Calculated properties

BaCuP (Cmcm) by r2SCAN+rVV10 -> Ba 5p orbital occupancy per atom 6.0, DOS-weighted average of E − E$_{F}$ over occupied Ba 5p states -13.67 eV, Cu 3d orbital occupancy per atom 9.8, DOS-weighted average of E − E$_{F}$ over occupied Cu 3d states -3.19 eV, P 3p orbital occupancy per atom 4.7, DOS-weighted average of E − E$_{F}$ over occupied P 3p states -2.35 eV
YCu$_{2}$P$_{2}$ (P$\bar{3}$m1) by DFT-r2SCAN -> P-site V$_{zz}$ -0.01 ×10²¹ V/m²
SrSnTeO$_{6}$ (P$\bar{3}$1c) by r2SCAN shifted to the HSE06 gap -> n$_{⊥c}$ (λ = 589 nm) 1.83, refractive index at 589 nm for light polarized along c 1.78
CaAg$_{5}$SbO$_{6}$ (P$\bar{3}$1c) by DFT-HSE06 -> calculated minimum vertical gap between the valence and conduction bands 1.40 eV, calculated band-gap energy (incl. SOC) 1.38 eV, calculated minimum vertical band gap in the presence of SOC 1.38 eV
NbMn$_{2}$Al$_{5}$ (I4/mmm) by r2SCAN with spin–orbit coupling -> magnetization due to electron spin 0.48 T
C32H34 (P-1) by r2SCAN+rVV10 shifted to the HSE06 gap -> static index of refraction (electronic only) 1.76, clamped-ion dielectric permittivity ε(∞) 3.09, refractive index n (λ = 589 nm) 1.80, Δn(λ → ∞) 0.133, refractive-index anisotropy at 589 nm 0.146, Abbe number (ν$_{d}$) 28
ZnSiAsP (I2$_{1}$2$_{1}$2$_{1}$) by r2SCAN with spin–orbit coupling -> valence-band spin-orbit splitting Δ$_{SO}$ 0.18 eV, hole-band spin splitting 6 meV, valence-band spin-splitting strength α$_{v}$ 0.25 eV Å, energy separation of the spin-split conduction bands 2 meV
Fe$_{3}$(BO$_{3}$)F$_{3}$ (P6$_{3}$/m) by r2SCAN+U -> magnetic moment 0.00 μB per atom
Mg$_{4}$Ag$_{15}$Al (P4/mmm) by DFT-r2SCAN -> Al-site V$_{zz}$ -0.37 ×10²¹ V/m², asymmetry parameter of the electric field gradient at Al 0.00, Al quadrupolar coupling magnitude 1.30 MHz, highest pure quadrupole resonance frequency of aluminum 0.390 MHz
Mo2Ni5Pt2 (C2/m) by DFT-r2SCAN -> CIELAB lightness 86, color coordinate a* -1, b* value 1, chroma C* 1
PrPt$_{2}$B$_{2}$C (I4/mmm) by DFT-r2SCAN -> ħω_p 5.18 eV, rms electron group velocity at E$_{F}$ 6.33 ×10⁵ m/s, ρλ 12.5 ×10⁻¹⁶ Ω m², minimum plasma frequency 5.04 eV, largest principal plasma frequency 5.44 eV, product of resistivity and electron mean free path along the most favourable axis 10.9 ×10⁻¹⁶ Ω m²
NaReBr6 (C2/m) by r2SCAN+rVV10 -> m(Re) 1.40 Bohr magnetons